DFT results

* WReTeSe3 [Pmn21]: rev-vdW-DF2 calculated band gap 0.0 eV
* Ti3S2O4 [C2/m]: r2SCAN+rVV10 (remark: doubtful: it includes the strain energy of another functional's geometry) formation energy -2.7 eV per atom